Q: What does rVV10 give for a two-dimensional crystal of ScGeSe3 (Cmc21) (1L)?
A: The work function Φ is 5.82 eV.

Task: estimate the DFT (LDA) result for a two-dimensional crystal of Zr3Se4Te2 (C2/m) (number of layers: 2).
Answer: work function Φ 5.32 eV